Calculated properties

formula; symmetry; method; remark; ΔH_mix relative to Sr₂AlTaO₆ (Fm-3m) and Ba₂AlTaO₆ (Fm-3m) [meV/atom]
BaSrAlTaO6; F-43m; DFT (LDA); doubtful: the cell and its end members may not have kept one structure; 8.631